Formula & Space group & Theory & Average interband dielectric loss factor ε″ over the 800–2500 nm band \\
\hline
SmSbTe & P4/nmm, No. 129 & r2SCAN+rVV10 & 11 \\
TiTa$_{3}$V$_{8}$ & P3m1, No. 156 & DFT-r2SCAN & 51 \\
Sr$_{2}$CuZn$_{4}$Ge$_{3}$ & P-4m2, No. 115 & DFT-r2SCAN & 18 \\
CaLa$_{3}$Pt$_{3}$ & R-3, No. 148 & DFT-r2SCAN & 34 \\
Sr$_{2}$ZnAl$_{7}$ & P-4m2, No. 115 & DFT-r2SCAN & 26 \\
Hf$_{3}$CAs & Cmcm, No. 63 & DFT-r2SCAN & 29 \\
kagome CsTi$_{3}$Bi$_{5}$ & - & r2SCAN+rVV10 & 14 \\
Zr$_{3}$Au$_{2}$Ga$_{4}$ & C2/m, No. 12 & DFT-r2SCAN & 29 \\
Ti$_{2}$Ge$_{3}$ & Cmce, No. 64 & DFT-r2SCAN & 45 \\
Sc$_{2}$TaRu$_{3}$ & P4/mmm, No. 123 & DFT-r2SCAN & 21 \\
Ba2In3Al5 & P-4m2 & DFT-r2SCAN & 25 \\
Au$_{2}$Zn$_{2}$In & P4/mbm, No. 127 & DFT-r2SCAN & 69 \\
Cu$_{4}$Au$_{3}$Zn$_{2}$ & P-1, No. 2 & DFT-r2SCAN & 25 \\
Mg$_{2}$Rh$_{3}$Bi & P-3m1, No. 164 & DFT-r2SCAN & 31 \\
GdNi$_{2}$B$_{2}$C & I4/mmm, No. 139 & DFT-r2SCAN & 18 \\
Y$_{6}$SiP$_{2}$Te$_{3}$ & C2/m, No. 12 & r2SCAN+rVV10 & 1.9 \\
Ca$_{4}$Ir$_{8}$P$_{7}$ & P2$_{1}$/m, No. 11 & DFT-r2SCAN & 25 \\
Sr2Au3ZnSb4 & P-4m2 & r2SCAN+rVV10 & 14 \\
Hf$_{2}$TiTaN & P4/mmm, No. 123 & DFT-r2SCAN & 32 \\
CoNiPdPt & I-4m2 & DFT-r2SCAN & 40 \\
TaAl$_{3}$ & I4/mmm, No. 139 & DFT-r2SCAN & 36 \\
Ti4Co3Cu & Pmmm & DFT-r2SCAN & 25 \\
Mg6PdAu5 & Immm & DFT-r2SCAN & 25 \\
ScPTe & Pmmn, No. 59 & r2SCAN+rVV10 & 8.2 \\
ScZrTa$_{2}$C$_{4}$ & I4/mmm, No. 139 & DFT-r2SCAN & 8.8 \\
Mn4Co3Ni & P4/mmm & DFT-r2SCAN & 27 \\
Ba2PdAu3 & Pmm2 & DFT-r2SCAN & 13 \\
Y$_{3}$Rh$_{3}$InSn$_{2}$ & Amm2, No. 38 & DFT-r2SCAN & 28 \\
ScTe$_{3}$ & P2$_{1}$/m, No. 11 & r2SCAN+rVV10 & 13 \\
ScHfNiSi$_{2}$ & C2/m, No. 12 & DFT-r2SCAN & 29 \\
HfTi$_{2}$Ru & Immm, No. 71 & DFT-r2SCAN & 31 \\
Ba$_{2}$Au$_{2}$Bi & Immm, No. 71 & r2SCAN+rVV10 & 14 \\